{"compound": "Mo2Os2N", "space_group": "P63/mmc", "method": "r²SCAN", "bulk modulus [GPa]": 371}
{"compound": "Sc17Ti4Ta4C21", "space_group": "P-1", "method": "r²SCAN", "bulk modulus [GPa]": 154}
{"compound": "Y2NH3", "space_group": "I-42d", "method": "r²SCAN", "bulk modulus [GPa]": 85}
{"compound": "Ta3PtGa2C", "space_group": "Fd-3m", "method": "r²SCAN", "bulk modulus [GPa]": 232}
{"compound": "Ba5Y8Mn4O21", "space_group": "I4/m", "method": "r2SCAN+U", "bulk modulus [GPa]": 124}
{"compound": "KF·4H2O", "space_group": "P2_1/c", "method": "r2SCAN+rVV10", "bulk modulus [GPa]": 23}
{"compound": "AlVO4", "space_group": "R-3", "method": "r2SCAN+rVV10", "bulk modulus [GPa]": 64}
{"compound": "W3B2", "space_group": "P4/mbm", "method": "r²SCAN", "bulk modulus [GPa]": 350}